Calculated properties

## tetragonal Mn2Ni9As (space group P4/mmm)
DFT-r2SCAN results
absorption of a small sphere in water (400 to 700 nm): 13 μm²/μm³
absorption of a small sphere in water (700 to 1350 nm): 4.0 μm²/μm³

## monoclinic Sr3CoMn2O9 (space group C2/m)
r2SCAN+U results
absorption of a small sphere in water (400 to 700 nm): 18 μm²/μm³
absorption of a small sphere in water (700 to 1350 nm): 1.7 μm²/μm³

## monoclinic Hf4CTe5 (space group C2/m)
DFT-r2SCAN results
absorption of a small sphere in water (400 to 700 nm): 13 μm²/μm³
absorption of a small sphere in water (700 to 1350 nm): 7.3 μm²/μm³

## monoclinic Mg4Cu2Ga3 (space group C2/m)
DFT-r2SCAN results
absorption of a small sphere in water (400 to 700 nm): 11 μm²/μm³
absorption of a small sphere in water (700 to 1350 nm): 3.4 μm²/μm³

## monoclinic WNi2Ir2 (space group C2/m)
DFT-r2SCAN results
absorption of a small sphere in water (400 to 700 nm): 8.0 μm²/μm³
absorption of a small sphere in water (700 to 1350 nm): 3.5 μm²/μm³

## cubic Li2ZnSn (space group Fm-3m)
DFT-r2SCAN results
absorption of a small sphere in water (400 to 700 nm): 8.4 μm²/μm³
absorption of a small sphere in water (700 to 1350 nm): 5.1 μm²/μm³

## orthorhombic InGa6Sn (space group Amm2)
DFT-r2SCAN results
absorption of a small sphere in water (400 to 700 nm): 4.4 μm²/μm³
absorption of a small sphere in water (700 to 1350 nm): 1.1 μm²/μm³

## monoclinic Cu2As2Se5 (space group C2/m)
r2SCAN+rVV10 results
absorption of a small sphere in water (400 to 700 nm): 13 μm²/μm³
absorption of a small sphere in water (700 to 1350 nm): 7.0 μm²/μm³

## cubic ScPd2Pb (space group Fm-3m)
DFT-r2SCAN results
absorption of a small sphere in water (400 to 700 nm): 18 μm²/μm³
absorption of a small sphere in water (700 to 1350 nm): 6.2 μm²/μm³

## Mn5Si3-type Y5Si3
DFT-r2SCAN results
absorption of a small sphere in water (400 to 700 nm): 16 μm²/μm³
absorption of a small sphere in water (700 to 1350 nm): 4.7 μm²/μm³

## La4Pt3Sn (space group Pmm2)
DFT-r2SCAN results
absorption of a small sphere in water (400 to 700 nm): 17 μm²/μm³
absorption of a small sphere in water (700 to 1350 nm): 6.5 μm²/μm³

## Zr2CuN (space group Cmcm)
DFT-r2SCAN results
absorption of a small sphere in water (400 to 700 nm): 18 μm²/μm³
absorption of a small sphere in water (700 to 1350 nm): 4.6 μm²/μm³